Computed values

Compound	Space group	Case	Theory	Separation of the platinum–silicon neighbours most extended by the load at 0% applied tensile strain [Å]	Separation of the platinum–silicon neighbours most extended by the load at 1% applied tensile strain [Å]	Separation of the platinum–silicon neighbours most extended by the load at 2.5% applied tensile strain [Å]	Separation of the platinum–silicon neighbours most extended by the load at 5% applied tensile strain [Å]	Separation of the platinum–silicon neighbours most extended by the load at 7.5% applied tensile strain [Å]	Separation of the platinum–silicon neighbours most extended by the load at 8.8% applied tensile strain [Å]
Pt2Si	I4/mmm	in tension along [100], other stresses relaxed	r2SCAN meta-GGA	2.471	2.481	2.499	2.530	2.563	2.580